Computed values

transition-state theory on rev-vdW-DF2//r2SCAN+rVV10 gives methoxo(methyl)bis(methylcyclopentadienyl)hafnium adsorbed on a full inhibitor layer of butanal (bound by butanal → C4H8O*; 0.9 per nm²) on NH2/NH-terminated amorphous Si3N4 (4.3 NH2/nm², 4.3 NH/nm²) (slab cell with a surface area of 1.16 nm²) (remark: not checked against measurements; one patch of a glass that a learned potential made; the slab has a lower form; with estimated vibrations) a molecular desorption activation energy from the local Arrhenius slope at 250 °C of 0.87 eV, a log10(k_des/s⁻¹) for molecular desorption at 150 °C of 8.3, a log10(k_des/s⁻¹) for molecular desorption at 250 °C of 10.4 and a log10(k_des/s⁻¹) for molecular desorption at 350 °C of 11.7.
transition-state theory on r2SCAN+rVV10 predicts that trimethylaluminium adsorbed on clean TiN(100) (slab cell with a surface area of 1.16 nm²) (remark: not checked against measurements) has a molecular desorption activation energy from the local Arrhenius slope at 250 °C of 2.05 eV, a log10 of the desorption prefactor of the molecularly adsorbed species in s⁻¹ at 250 °C of 19.3, a log10(k_des/s⁻¹) for molecular desorption at 150 °C of -5.1, a log10(k_des/s⁻¹) for molecular desorption at 250 °C of -0.4, a log10(k_des/s⁻¹) for molecular desorption at 350 °C of 2.7 and a log10(k_des/s⁻¹) for molecular desorption at 450 °C of 5.0.